First-principles data

crystal & symmetry & case & theory & remark & result \\
\hline
Ir2CoPdSi2 & P3m1 & -3% biaxial strain in the (0001) plane & SOGGA & - & density of electronic states g(E) within roughly 0.4 eV on either side of the Fermi level 0.623 states/eV per atom; spin polarization ratio near the Fermi energy -27.78 %; maximum local spin moment 1.183 Bohr magnetons; strain energy 32.00 meV/atom; average in-plane stress (σ$_{xx}$ + σ$_{yy}$)/2 (tensile > 0) -12.98 GPa \\
NbVNi$_4$ & Pmmn & - & vdW-DF-cx & - & density of electronic states g(E) within roughly 0.4 eV on either side of the Fermi level 0.837 states/eV per atom \\
ZrTaV$_4$ & Cm & - & optPBE-vdW & - & density of electronic states g(E) within roughly 0.4 eV on either side of the Fermi level 1.500 states/eV per atom \\
Hf$_4$Zr$_4$Mo$_3$WIr$_4$ & P-43m & ε$_{biax}$ = +3% in the (001) plane, all other strains zero & AM05 & - & density of electronic states g(E) within roughly 0.4 eV on either side of the Fermi level 0.903 states/eV per atom \\
MoGa$_2$ & P6$_2$22 & ε$_{biax}$ = +1.5% in the (0001) plane, all other strains zero & r2SCAN & - & density of electronic states g(E) within roughly 0.4 eV on either side of the Fermi level 0.385 states/eV per atom; strain energy 8.041 meV/atom; average in-plane stress (σ$_{xx}$ + σ$_{yy}$)/2 (tensile > 0) 4.923 GPa \\
Sc$_3$PSe$_2$ & C2/c & constrained to the Sc$_3$PS$_2$ lattice & PBEsol & - & density of electronic states g(E) within roughly 0.4 eV on either side of the Fermi level 0.386 states/eV per atom \\
W$_3$ReO$_{12}$ & I4mm & - & r2SCAN & - & density of electronic states g(E) within roughly 0.4 eV on either side of the Fermi level 0.155 states/eV per atom \\
FeCo$_3$Pd & P1 & P1 atomic arrangement & PBEsol & - & density of electronic states g(E) within roughly 0.4 eV on either side of the Fermi level 1.077 states/eV per atom; spin polarization ratio near the Fermi energy -55.47 %; maximum local spin moment 2.674 Bohr magnetons; total energy with respect to the Cm-ordered phase -6.941 meV/atom \\
NiVO4 & P2/c & -2.25% uniaxial strain along [010], other dimensions held & r2SCAN & - & density of electronic states g(E) within roughly 0.4 eV on either side of the Fermi level 0.270 states/eV per atom; spin polarization ratio near the Fermi energy 84.00 %; maximum local spin moment 0.876 Bohr magnetons; strain energy 5.190 meV/atom; applied uniaxial stress (σ > 0 for tension) -7.905 GPa \\
MoWRu6Ge8 & R3 & - & PBEsol & - & density of electronic states g(E) within roughly 0.4 eV on either side of the Fermi level 0.610 states/eV per atom \\
GaP$_5$ & Cc & under 6 GPa & LDA & - & density of electronic states g(E) within roughly 0.4 eV on either side of the Fermi level 0.259 states/eV per atom \\
Ag$_3$Te$_6$BrCl$_2$ & P1 & under 3 GPa & LDA & doubtful: the average over energy may be far from the value at the Fermi level itself, and can even change the other way & density of electronic states g(E) within roughly 0.4 eV on either side of the Fermi level 0.241 states/eV per atom \\
L12 CrPd$_3$ & Pm-3m & +0.8% (001) biaxial strain & r2SCAN+rVV10 & - & density of electronic states g(E) within roughly 0.4 eV on either side of the Fermi level 1.087 states/eV per atom; maximum local spin moment 3.541 Bohr magnetons; strain energy 0.915 meV/atom; average in-plane stress (σ$_{xx}$ + σ$_{yy}$)/2 (tensile > 0) 1.220 GPa \\
In$_4$HgSe$_3$ & P2/c & - & r2SCAN & - & density of electronic states g(E) within roughly 0.4 eV on either side of the Fermi level 0.280 states/eV per atom \\
Ta$_3$TiMn$_8$Ga$_4$ & Pm-3m & - & PBEsol & - & density of electronic states g(E) within roughly 0.4 eV on either side of the Fermi level 0.742 states/eV per atom; spin polarization ratio near the Fermi energy -76.54 %; maximum local spin moment 1.262 Bohr magnetons \\
Li$_7$Nb$_{12}$O$_{24}$ & P-1 & - & LDA & - & density of electronic states g(E) within roughly 0.4 eV on either side of the Fermi level 0.412 states/eV per atom \\
Mg$_2$Sc$_2$Pd$_3$Pt$_9$ & Cm & Cm ordering, 33% unlike pairs & PBEsol & - & density of electronic states g(E) within roughly 0.4 eV on either side of the Fermi level 0.750 states/eV per atom; total energy with respect to the I4/mmm-ordered phase 4.808 meV/atom \\
SnPt$_4$S$_7$Se$_3$ & P3m1 & under 6 GPa & LDA & - & density of electronic states g(E) within roughly 0.4 eV on either side of the Fermi level 0.172 states/eV per atom \\
Zr5Se8 & R-3m & - & WC & - & density of electronic states g(E) within roughly 0.4 eV on either side of the Fermi level 0.433 states/eV per atom \\
WV2MoSe8 & Cm & -1.6% biaxial strain in the (100) plane & r2SCAN+D3(BJ) & - & density of electronic states g(E) within roughly 0.4 eV on either side of the Fermi level 0.373 states/eV per atom; strain energy 7.101 meV/atom; average in-plane stress (σ$_{xx}$ + σ$_{yy}$)/2 (tensile > 0) -3.625 GPa \\
CsTlTcFCl$_5$ & P4mm & - & PBEsol & - & density of electronic states g(E) within roughly 0.4 eV on either side of the Fermi level 0.849 states/eV per atom; highest zone-center phonon frequency of the computed cell 551.4 cm-1; total energy with respect to the Imm2-ordered phase -11.43 meV/atom \\
Ta$_2$VSnSe$_8$ & P3m1 & - & rev-vdW-DF2 & - & density of electronic states g(E) within roughly 0.4 eV on either side of the Fermi level 0.521 states/eV per atom; spin polarization ratio near the Fermi energy 27.69 %; maximum local spin moment 1.229 Bohr magnetons \\
Hf$_2$Ti$_2$Cr$_3$N$_7$ & R3m & under 3 GPa & r2SCAN & doubtful & density of electronic states g(E) within roughly 0.4 eV on either side of the Fermi level 0.270 states/eV per atom; spin polarization ratio near the Fermi energy -34.89 %; maximum local spin moment 2.441 Bohr magnetons \\
V10Ru & C2/m & +2% biaxial strain in the (001) plane & N12 & - & density of electronic states g(E) within roughly 0.4 eV on either side of the Fermi level 1.325 states/eV per atom \\
SrRh$_6$Sn$_3$As & P-6m2 & - & LAK & - & density of electronic states g(E) within roughly 0.4 eV on either side of the Fermi level 0.414 states/eV per atom \\
TiCr$_6$Ge$_6$ & P6/mmm & - & r2SCAN & - & density of electronic states g(E) within roughly 0.4 eV on either side of the Fermi level 0.789 states/eV per atom \\
Mn$_2$Hg$_5$Ga & Pbam & - & r2SCAN & not the ground state; doubtful: the cells may differ in a second way, such as a distortion that only some of them made, so their differences needn't come from the stated change & density of electronic states g(E) within roughly 0.4 eV on either side of the Fermi level 0.456 states/eV per atom; maximum local spin moment 4.168 Bohr magnetons \\
MgTi$_2$O$_4$ & Cmcm & -1.5% (001) biaxial strain & GFN1-xTB (tight binding) & - & density of electronic states g(E) within roughly 0.4 eV on either side of the Fermi level 0.942 states/eV per atom; strain energy 3.003 meV/atom; average in-plane stress (σ$_{xx}$ + σ$_{yy}$)/2 (tensile > 0) -3.742 GPa \\
monoclinic HfZrCo2B6 (hafnium zirconium cobalt boride) & C2/m, No. 12 & constrained to the HfTiCo2B6 lattice & r2SCAN & - & density of electronic states g(E) within roughly 0.4 eV on either side of the Fermi level 0.195 states/eV per atom \\
Pt$_2$Pd$_8$MgInGe$_2$ & I4/mmm & - & r2SCAN & - & density of electronic states g(E) within roughly 0.4 eV on either side of the Fermi level 0.575 states/eV per atom \\
Pd$_5$PtSn$_8$ & P2/m & - & r2SCAN & - & density of electronic states g(E) within roughly 0.4 eV on either side of the Fermi level 0.339 states/eV per atom \\
TiCu$_3$Al$_8$ & C222 & under 3 GPa & TM & - & density of electronic states g(E) within roughly 0.4 eV on either side of the Fermi level 0.397 states/eV per atom \\